{"formula": "Y2TaS5", "sg": "R-3m", "xc": "r2SCAN+rVV10", "density [g cm⁻³]": 4.60, "E_compound − E_competing phases [meV per atom]": 227, "E_coh per atom [eV per atom]": 5.79, "density of states at the Fermi level [per eV per atom]": 0.16}
{"formula": "RaBiO3", "sg": "R3", "xc": "r²SCAN", "density [g cm⁻³]": 8.42, "E_compound − E_competing phases [meV per atom]": 118, "E_coh per atom [eV per atom]": 4.28}
{"formula": "MgZn2P2", "sg": "P-3m1", "xc": "LAK", "density [g cm⁻³]": 4.07}
{"formula": "Ti3Fe2Rh3Sn3", "sg": "P3m1", "xc": "GGA-PBEsol", "density [g cm⁻³]": 8.89, "E_compound − E_competing phases [meV per atom]": 18, "density of states at the Fermi level [per eV per atom]": 0.63}
{"formula": "SiAs4Te7", "sg": "P-3m1", "xc": "r2SCAN+rVV10", "density [g cm⁻³]": 6.17, "E_compound − E_competing phases [meV per atom]": 73, "E_coh per atom [eV per atom]": 2.84}
{"formula": "Ba5Ru2O10", "sg": "P63/mmc", "xc": "r²SCAN", "density [g cm⁻³]": 6.31, "E_compound − E_competing phases [meV per atom]": 9, "E_coh per atom [eV per atom]": 5.36}
{"formula": "CeYH4", "sg": "P4/mmm", "xc": "r²SCAN", "density [g cm⁻³]": 4.96, "E_compound − E_competing phases [meV per atom]": 4, "E_coh per atom [eV per atom]": 3.64, "density of states at the Fermi level [per eV per atom]": 0.40}
{"formula": "BaFe2Ge2", "sg": "I4/mmm", "xc": "r²SCAN", "density [g cm⁻³]": 6.04, "E_coh per atom [eV per atom]": 4.06, "density of states at the Fermi level [per eV per atom]": 0.162}
{"formula": "K3SmSb2", "sg": "Ia-3", "xc": "r2SCAN+rVV10", "density [g cm⁻³]": 3.51, "E_compound − E_competing phases [meV per atom]": 57}
{"formula": "Sc2ZnGe3", "sg": "Amm2", "case": "no spin", "xc": "r²SCAN", "density [g cm⁻³]": 5.72, "E_coh per atom [eV per atom]": 4.03, "density of states at the Fermi level [per eV per atom]": 0.54}
{"formula": "Sn3O5Te", "sg": "P-1", "xc": "r2SCAN+rVV10", "density [g cm⁻³]": 6.53, "E_compound − E_competing phases [meV per atom]": 43, "E_coh per atom [eV per atom]": 4.63, "density of states at the Fermi level [per eV per atom]": 0.06}
{"formula": "Ni2Pd4CuAg", "sg": "P4/mmm", "xc": "r²SCAN", "density [g cm⁻³]": 10.70, "E_compound − E_competing phases [meV per atom]": 25, "E_coh per atom [eV per atom]": 4.09, "density of states at the Fermi level [per eV per atom]": 0.53}
{"formula": "CdSnMo2O6", "sg": "R3", "xc": "r2SCAN+U", "density [g cm⁻³]": 6.87, "E_compound − E_competing phases [meV per atom]": 51}
{"formula": "CuFe(CO3)2", "sg": "P2_1/c", "xc": "r2SCAN+U+rVV10", "density [g cm⁻³]": 4.21, "E_compound − E_competing phases [meV per atom]": 0}
{"formula": "MgMo3O6", "sg": "Cm", "xc": "r²SCAN", "density [g cm⁻³]": 5.90, "E_compound − E_competing phases [meV per atom]": 179, "E_coh per atom [eV per atom]": 5.60}
{"formula": "GeMo2N4", "sg": "Aea2", "xc": "r²SCAN", "density [g cm⁻³]": 6.71, "E_coh per atom [eV per atom]": 5.32, "density of states at the Fermi level [per eV per atom]": 0.014}